Simulation summary

freestanding (101)-oriented ZrO2 thin film 8 cation layers thick, cut from the ferroelectric orthorhombic Pca2_1 phase, c-axis polarization, 1 HF added to each side of the slab, in-plane cell area 37 Å² by PBEsol on r2SCAN+rVV10 geometries (remark: not checked against measurements; includes the effect of the field from its faces' net charge; it may have no barrier to the lower form; only metastable) => excess energy per surface area (mean of both faces, relative to the crystal and free HF at 0 K) 0.668 J/m², energy relative to the bulk monoclinic (P21/c) phase and free HF at 0 K 245.5 meV per cation